{"compound": "Mg3Lu4Al", "space_group": "P4/mmm", "method": "PBEsol", "remark": "without LO-TO splitting", "highest phonon wavenumber at q = 0 (without LO–TO splitting) [1/cm]": 233}
{"compound": "rhombohedral F₆RbU", "space_group": "R-3", "method": "r2SCAN", "volume [Å^3/atom]": 17.2}
{"compound": "In7P2As3Sb2", "space_group": "Cm", "method": "vdW-DF2", "remark": "doubtful: it includes the strain energy of another functional's geometry", "formation energy per atom [eV atom⁻¹]": -0.11}
{"compound": "C2N4O4S3", "space_group": "C2/c", "method": "r2SCAN+D3(BJ)-ATM", "directionally averaged hole effective mass (harmonic mean) [m0]": 3.424}
{"compound": "orthorhombic C₁₀H₆As₄S₄", "space_group": "Fmmm", "method": "r2SCAN+D3(BJ)", "remark": "doubtful", "calculated Eg [eV]": 0.38}
{"compound": "rhombohedral C₂LiNiO₆", "space_group": "R-3", "method": "PET-OMat-S (machine-learned potential)", "Voigt–Reuss–Hill shear modulus [GPa]": 37.18, "E_VRH [GPa]": 91.74, "elastic tensor component C11 [GPa]": 159.1, "elastic tensor component C12 [GPa]": 40.00, "elastic tensor component C13 [GPa]": 13.42, "elastic tensor component C33 [GPa]": 91.80}
{"compound": "rhombohedral ordered LuTe₀.₅S₀.₅", "space_group": "R-3m", "method": "HSEsol+SOC", "calculated Eg [eV]": 0.00}
{"compound": "K2SnI6", "space_group": "Fm-3m", "method": "r2SCAN", "remark": "doubtful", "directionally averaged hole effective mass (harmonic mean) [m0]": 0.863}